First-principles data

| formula | space group | system | functional | E_surf [J/m2] |
|---|---|---|---|---|
| Ag3 O6 Ta1 Zn2 | C2/m | (100) face | DFT-r2SCAN | 0.79 |
| La2 Mn1 O4 | P4₂/ncm | (102) face | r2SCAN+U | 0.90 |
| Bi2 Ni1 Pb1 | Pnma | (102) face, spin-paired calculation | DFT-r2SCAN | 0.20 |
| Ir1 Ni3 Pt4 Ta4 | Pm | (101) face, spin-paired calculation | DFT-r2SCAN | 2.05 |